Computed values

DFT-HSE06 gives the (Mg_Si–C_Si) defect complex in 4H-SiC in P63mc, #186 (global-minimum configuration found for each charge state) (remark: not checked against measurements) a change in defect formation energy at -1.5% volumetric strain under hydrostatic deformation, charge state -2, Fermi level at the VBM of -49 meV, a change in defect formation energy at +1.5% volumetric strain under hydrostatic deformation, charge state -2, Fermi level at the VBM of 42 meV, a change in defect formation energy at -2% biaxial strain in the (001) plane for charge state -2, with the Fermi level at the VBM of -254 meV, a change in defect formation energy at +2% biaxial strain in the (001) plane for charge state -2, with the Fermi level at the VBM of -173 meV, a change in defect formation energy at -1% strain under uniaxial stress along [100] for charge state -2, most favorable orientation, Fermi level at the VBM of -169 meV and a change in defect formation energy at +1% strain under uniaxial stress along [100] for charge state -2, most favorable orientation, Fermi level at the VBM of -94 meV.

DFT-HSE06 predicts that the (H_i–Sr_Hf) defect complex in HfO2 in Pca21, #29 (global-minimum configuration found for each charge state) (remark: not checked against measurements) has a change in defect formation energy at -1.5% volumetric strain under hydrostatic deformation, charge state -1, Fermi level at the VBM of 316 meV, a change in defect formation energy at +1.5% volumetric strain under hydrostatic deformation, charge state -1, Fermi level at the VBM of -305 meV, a change in defect formation energy at -2% biaxial strain in the (001) plane for charge state -1, with the Fermi level at the VBM of 517 meV, a change in defect formation energy at +2% biaxial strain in the (001) plane for charge state -1, with the Fermi level at the VBM of -512 meV, a change in defect formation energy at -1% strain under uniaxial stress along [100], charge state -1, Fermi level at the VBM of 60 meV and a change in defect formation energy at +1% strain under uniaxial stress along [100], charge state -1, Fermi level at the VBM of -58 meV.

DFT-HSE06 predicts that F on O's site next to Hf on Al's site in theta-Al2O3 in C2/m (in its lowest form at each charge) (remark: not checked against measurements) has a change in defect formation energy at -1.5% volumetric strain under hydrostatic deformation, charge state -2, Fermi level at the VBM of 334 meV, a change in defect formation energy at +1.5% volumetric strain under hydrostatic deformation, charge state -2, Fermi level at the VBM of -328 meV, a change in defect formation energy at -2% biaxial strain in the (001) plane for charge state -2, with the Fermi level at the VBM of 633 meV, a change in defect formation energy at +2% biaxial strain in the (001) plane for charge state -2, with the Fermi level at the VBM of -578 meV, a change in defect formation energy at -1% strain under uniaxial stress along [100], charge state -2, Fermi level at the VBM of 129 meV and a change in defect formation energy at +1% strain under uniaxial stress along [100], charge state -2, Fermi level at the VBM of -116 meV.

DFT-HSE06 predicts that the (Mg_Ga–Ca_Ga) defect complex in β-Ga2O3 (global-minimum configuration found for each charge state) (remark: the pair may not be bound; not checked against measurements) has a change in defect formation energy at -1.5% volumetric strain under hydrostatic deformation, charge state -2, Fermi level at the VBM of 284 meV, a change in defect formation energy at +1.5% volumetric strain under hydrostatic deformation, charge state -2, Fermi level at the VBM of -286 meV, a change in defect formation energy at -2% biaxial strain in the (001) plane for charge state -2, with the Fermi level at the VBM of 574 meV, a change in defect formation energy at +2% biaxial strain in the (001) plane for charge state -2, with the Fermi level at the VBM of -832 meV, a change in defect formation energy at -1% strain under uniaxial stress along [100], charge state -2, Fermi level at the VBM of 70 meV and a change in defect formation energy at +1% strain under uniaxial stress along [100], charge state -2, Fermi level at the VBM of -76 meV.

DFT-HSE06 predicts that the (W_Hf–La_Hf) defect complex in HfZrO4 in Pc, #7 (ordered alloy, ground-state structure in each charge state) (remark: the supercell may bias an open shell's anisotropy; not checked against measurements) has a change in defect formation energy at -1.5% volumetric strain under hydrostatic deformation, charge state 0 of 199 meV, a change in defect formation energy at +1.5% volumetric strain under hydrostatic deformation, charge state 0 of -198 meV, a strain-induced shift in formation energy under -2% in-plane biaxial strain on (001), charge state q = 0 of 324 meV, a formation energy relative to the unstrained crystal at -1% strain under [100] uniaxial stress, defect charge 0 of 43 meV and a formation energy relative to the unstrained crystal at +1% strain under [100] uniaxial stress, defect charge 0 of -48 meV.

DFT-HSE06 predicts that the (Li_i–Al_Si) defect complex in α-quartz SiO2 (global-minimum configuration found for each charge state) (remark: not checked against measurements) has a change in defect formation energy at -1.5% volumetric strain under hydrostatic deformation, charge state 0 of 49 meV, a change in defect formation energy at +1.5% volumetric strain under hydrostatic deformation, charge state 0 of -47 meV, a strain-induced shift in formation energy under -2% in-plane biaxial strain on (001), charge state q = 0 of 151 meV, a strain-induced shift in formation energy under +2% in-plane biaxial strain on (001), charge state q = 0 of -143 meV, a formation enthalpy change of the defect in charge state 0 with uniaxial loading along [100] to -1% strain, preferred orientation of 16 meV and a formation enthalpy change of the defect in charge state 0 with uniaxial loading along [100] to +1% strain, preferred orientation of -45 meV.

DFT-HSE06 predicts that the (V_O–Ti_Hf) defect complex in hafnon (HfSiO4) (global-minimum configuration found for each charge state) (remark: the supercell may bias an open shell's anisotropy; not checked against measurements) has a change in defect formation energy at -1.5% volumetric strain under hydrostatic deformation, charge state +1, Fermi level at the VBM of -13 meV, a change in defect formation energy at +1.5% volumetric strain under hydrostatic deformation, charge state +1, Fermi level at the VBM of -11 meV, a change in defect formation energy at -2% biaxial strain in the (001) plane for charge state +1, with the Fermi level at the VBM of -93 meV, a change in defect formation energy at +2% biaxial strain in the (001) plane for charge state +1, with the Fermi level at the VBM of -40 meV, a change in defect formation energy at -1% strain under uniaxial stress along [100] for charge state +1, most favorable orientation, Fermi level at the VBM of -103 meV and a change in defect formation energy at +1% strain under uniaxial stress along [100] for charge state +1, most favorable orientation, Fermi level at the VBM of -102 meV.

DFT-HSE06 gives the (V_C–O_C) defect complex in C in Fd-3m, #227 (global-minimum configuration found for each charge state) a change in defect formation energy at -1.5% volumetric strain under hydrostatic deformation, charge state 0 of 15 meV, a change in defect formation energy at +1.5% volumetric strain under hydrostatic deformation, charge state 0 of -26 meV, a ΔE_f at -2% biaxial strain in the (001) plane, lowest-energy defect orientation, q = 0 of -28 meV, a ΔE_f at +2% biaxial strain in the (001) plane, lowest-energy defect orientation, q = 0 of -122 meV, a formation enthalpy change of the defect in charge state 0 with uniaxial loading along [110] to -1% strain, preferred orientation of -27 meV and a formation enthalpy change of the defect in charge state 0 with uniaxial loading along [110] to +1% strain, preferred orientation of -47 meV.

DFT-HSE06 gives S on N's site next to interstitial H in wurtzite GaN in P63mc (in its lowest form at each charge) (remark: not checked against measurements) a change in defect formation energy at -1.5% volumetric strain under hydrostatic deformation, charge state 0 of 306 meV, a change in defect formation energy at +1.5% volumetric strain under hydrostatic deformation, charge state 0 of -298 meV, a strain-induced shift in formation energy under -2% in-plane biaxial strain on (001), charge state q = 0 of 569 meV, a strain-induced shift in formation energy under +2% in-plane biaxial strain on (001), charge state q = 0 of -553 meV, a formation enthalpy change of the defect in charge state 0 with uniaxial loading along [100] to -1% strain, preferred orientation of 92 meV and a formation enthalpy change of the defect in charge state 0 with uniaxial loading along [100] to +1% strain, preferred orientation of -97 meV.